First-principles data

formula  case  functional  remark  result
Al(CH3CH(CH2)CH3)2(dmap) adsorbed on Al-terminated θ-CuAl2(001)  dmap: 1-dimethylamino-2-propoxide  rev-vdW-DF2  -  nearest-neighbor distance from adsorbate Al to surface Al 2.68 Å; shortest O-Al distance (adsorbate O, surface Al) 1.87 Å; shortest N-Al distance (adsorbate N, surface Al) 2.24 Å; maximum Al-C bond length within the adsorbate 2.02 Å; largest C-C bond length inside the adsorbate 1.54 Å; length of the Al–O bond in the adsorbed state 1.92 Å
Al(C2H5)3 adsorbed at the Al-terminated γ-TiAl(110) surface  -  rev-vdW-DF2  some starts fell apart, so it may be short-lived  nearest-neighbor distance from adsorbate Al to surface Al 2.62 Å; shortest Al-Ti distance (adsorbate Al, surface Ti) 3.04 Å; shortest C-Al distance (adsorbate C, surface Al) 2.30 Å; maximum Al-C bond length within the adsorbate 2.18 Å; largest C-C bond length inside the adsorbate 1.54 Å